Calculated properties

r²SCAN+rVV10//rev-vdW-DF2 gives the conversion of adsorbed CH₂CH(CH₂)O and adsorbed oxygen into adsorbed CH₂CH(CH)O and adsorbed OH on Mo(111) (remark: not checked against measurements) a reaction energy for separately adsorbed reactants and products of 0.32 eV. r²SCAN+rVV10//rev-vdW-DF2 predicts that dissociation of adsorbed Ir(cyclo[CCHCHCHCH])(CH₂CHCHCH₂) into Ir(CH₂CHCHCH₂)* and cyclo[CCHCHCHCH]* on Ir(111) (remark: this method puts whole depositions too far uphill) has a reaction energy for separately adsorbed reactants and products of 0.91 eV.